At the r²SCAN level, Y$_{3}$CoAl$_{3}$Ge$_{2}$ (P$\bar{6}$2m, No. 189) shows a volume per atom of 19.2 Å^3/atom.
At the r2SCAN+rVV10 level, BaCa$_{2}$Br$_{6}$ (Pnma, No. 62) shows a density of 3.75 g/cc, an energy above the lowest-energy combination of other phases of 14 meV per atom and a cohesive energy of 4.09 eV atom⁻¹.
At the rev-vdW-DF2 level, BrCl (Cmcm, No. 63) shows a total magnetic moment per atom of 0.00 μB per atom.
According to PBE, ZrIrGa (P$\bar{6}$2m, No. 189) has a shear modulus μ of 50.6 GPa and a Young modulus of 138 GPa.
According to PBE, fcc YH$_{2}$ has a density of 4.28 g/cc, an energy above the lowest-energy combination of other phases of -26 meV per atom, a cohesive energy of 3.62 eV atom⁻¹ and a total DOS at the Fermi energy of 0.23 per eV per atom. When it is measured, the density is 4.237 g/cm³.
According to r2SCAN+rVV10, KGaGe (P63/mmc) has a calculated smallest direct gap of 0.68 eV.
According to PBE, ErHf$_{2}$B$_{6}$ (P6/mmm, No. 191) has an incompressibility of 221 GPa.
According to r2SCAN+rVV10, RbK2LuBr6 (Pc) has a volume per atom of 34.9 Å^3/atom.
At the r²SCAN level, CsVCl$_{3}$ (P6$_{3}$/mmc, No. 194) shows a maximum local magnetic moment of 2.40 Bohr magnetons and a saturation magnetisation μ_0M_s of 0.00 T. In experiments on CsVCl3 (P63/mmc), the ordered moment is 1.97 μB (CsNiCl3 type, for V).
At the r2SCAN+rVV10 level, Li$_{3}$LaBi$_{2}$ (P$\bar{3}$m1, No. 164) shows a density of 6.60 g/cc, an energy above the lowest-energy combination of other phases of -32 meV per atom and a cohesive energy of 3.25 eV atom⁻¹.
According to r2SCAN+rVV10, CsSrI3 (Pnma) has an enthalpy of formation of -1.91 eV atom⁻¹.
At the r2SCAN+rVV10 level, YAlH$_{6}$ (R$\bar{3}$m, No. 166) shows a total magnetic moment per atom of 0.00 μB per atom.
At the r²SCAN level, V$_{3}$Mo$_{3}$Ge$_{2}$ (R32, No. 155) shows a density of 8.64 g/cc, a cohesive energy of 5.19 eV atom⁻¹ and a total DOS at the Fermi energy of 0.39 per eV per atom.
According to r²SCAN, RbRuTeO6 (Imma) has a total magnetic moment per atom of 0.00 μB per atom.
According to r2SCAN+rVV10, K$_{2}$ZnSiS$_{4}$ (C2, No. 5) has an enthalpy of formation of -1.19 eV atom⁻¹.
At the r2SCAN+rVV10 level, BaAg$_{5}$ (P6/mmm, No. 191) shows an incompressibility of 68 GPa.